Simulation summary

Crystal; Space group; Method; Calculated band-gap energy [eV]
KHgF3 (potassium mercury fluoride); #221; DFT-HSE06; 2.27
YCuGa4 intermetallic; #63; DFT-r2SCAN; 0.00